Simulation summary

## orthorhombic Ca₂HfZr₃Ir₄ (C222)
DFT (PBEsol) results
average DOS within approximately ±0.2 eV of the Fermi level: 0.690 states/eV per atom